Computed values

crystal & system & method & minimum Ga-O distance to the leaving ligand in the reactant [Å] & upper end of the range of Ga–O distances to the leaving ligand in the optimized reactant structure [Å] & overall Wiberg-Mayer bond order between the leaving ligand and the rest of the complex & k$_{rel}$ (relaxed force constant) of the bond undergoing dissociation [N/m] & QTAIM charge of the leaving ligand in the reactant [e] & non-ZPE-corrected dissociation energy to fragments in their unrelaxed geometries [kJ/mol] \\
\hline
gas-phase reaction Ga(mmp) → Ga + mmp & mmp: 1-methoxy-2-methyl-2-propoxo & PBE0-D3(BJ) & 1.841 & 2.495 & 1.06 & 240 & -0.69 & 435 \\